DFT results

Within r2SCAN+rVV10, a surface Si atom (bonded to 3 N, and to N of the adsorbate; 0.3 Å below the adsorbate-free surface's top heavy atom; one of 3 alike) beside intact adsorbed W(NtBu)2(NMe2)2 on pristine β-Si₃N₄(0001) (surface coverage 0.67 nm⁻²) (remark: the surface is metastable, as it has a lower form; partly dissociated, with a bond stretched by over 18%) is found to have a shortest Si–N bond length of 1.67 Å, a Si-N bond length (max) of 1.79 Å and an interatomic distance of the Si-N bond (substrate to adsorbate) of 1.79 Å.